Task: estimate the DFT-LDA result for an ordered Sn₀.₅Ge₀.₂₅Si₀.₂₅(010) slab (space group Cm, no. 8) (11.0 Å thick layer) (remark: doubtful: it includes the strain energy of another functional's geometry).
Answer: surface energy per unit area 0.6 J m-2

Q: What does GGA-PBE give for ZnSiCl6 (space group R-3)?
A: The volume per atom is 22 Å³/atom.

Q: What does GGA-PBEsol give for a CaBi₂(001) slab (space group Cmcm, no. 63) (11.3 Å thick layer)?
A: The density of states within about 0.2 eV of the Fermi energy is 0.614 states/eV per atom.

Q: What does r²SCAN give for a low-temperature Ni₃Sn₂(001) slab (4.1 Å thick layer)?
A: The surface energy per unit area is 1.2 J m-2.

Q: What does PET-OMat-S (machine-learned potential) give for Ge₆Si₃C (space group Cm, no. 8)?
A: The Voigt–Reuss–Hill shear modulus is 55.10 GPa, the aggregate Young's modulus Y (VRH) is 133.4 GPa, the highest Γ-point phonon frequency of the simulation cell is 608.6 cm⁻¹ and the mixing energy relative to Ge₃Si₂ and Ge₃C₂ in the Cm structure is 48.06 meV per atom.

Task: estimate the optB86b-vdW result for a two-dimensional crystal of bismuth(III) telluride.
Answer: valence band maximum below the vacuum level 5.6 eV

Task: estimate the GGA-PBE result for a L12 Fe₃Ga(111) slab (4.2 Å thick layer).
Answer: density of states within about 0.2 eV of the Fermi energy 1.114 states/eV per atom, spin polarization P close to the Fermi level -72.50 % and maximum site-projected spin moment 2.536 μB

Task: estimate the GGA-PBE result for tetragonal tungsten disilicide (space group I4/mmm, no. 139).
Answer: density of states within about 0.2 eV of the Fermi energy 0.087 states/eV per atom